First-principles data

Compound; System; Theory; Remark; Lowest of the three normal-mode frequencies of bromine in a rigid host [cm⁻¹]; Middle of the three Br normal-mode frequencies in a rigid host [cm⁻¹]; ν_max of the three Br modes (host fixed) [cm⁻¹]
additional Br atom in a-Ti₃₅Si₂₂N₄₃; in one cell, at the highest saddle of the easiest endless path, with nearby atoms Ti 2.40, Ti 2.42, Ti 2.44, N 2.57, Ti 2.59, N 2.71, Ti 2.74 Å away; r²SCAN; "a learned potential made the glass; no mode is imaginary here, as the unstable one also moves the host"; 106; 236; 277